Calculated properties

1. langasite-type Sr3Ga3Si2TaO14: r²SCAN C33 201.6 GPa, C44 55.37 GPa, VRH Poisson's ratio 0.293, polycrystalline longitudinal sound velocity 5.824 km/s, transverse acoustic velocity v_T in polycrystalline form 3.151 km/s, θ_D^el 443.1 K